formula; space group; case; theory; result; expt.
WC-type hafnium monosulfide; -; -; optB88-vdW; mean atomic volume 17.2 Å3/atom; -
Zn2P; Fm-3m; -; r2SCAN; formation energy per atom 0.08 eV atom⁻¹; -
TaNbV; #74; -; r2SCAN-L; mean atomic volume 16.8 Å3/atom; -
Mg5SSeTe3; #160; +1.6% strain applied along the [0001] axis; evGW0@r2SCAN; calculated band gap 3.13 eV; -
TiPdCu; #107; fixed HfPdCu cell; r2SCAN+SOC; "mean density of states in a window of roughly ±0.2 eV centred on E_F 0.551 states/eV per atom; mean Fermi speed 3.252 10⁵ m/s"; -
ordered Na0.8K0.2I; #71; -; r2SCAN; calculated band gap 4.35 eV; -
FePdCu2; #99; -; HSE06; formation energy per atom -0.11 eV atom⁻¹; -
wurtzite beryllium telluride; -; ε_biax = -1.2% in the (0001) plane; N12-SX; calculated band gap 2.88 eV; unstrained BeTe (F-43m): band gap 2.8 eV (indirect)
Li3RhO4; #65; ε_biax = -2% in the (010) plane; HSE06; mean atomic volume 8.6 Å3/atom; -
RbZnSb; #187; -; PBEsol; "directionally averaged hole effective mass (harmonic mean) 0.117 m_e; G_H 18.65 GPa; VRH-averaged elastic modulus E 45.82 GPa; C11 82.85 GPa; C12 26.98 GPa"; -
ScZrSnC; #164; -; PBEsol; formation energy per atom -0.83 eV atom⁻¹; -
TaRuAs; F-43m; -; HSE06; calculated smallest direct gap 1.773 eV; -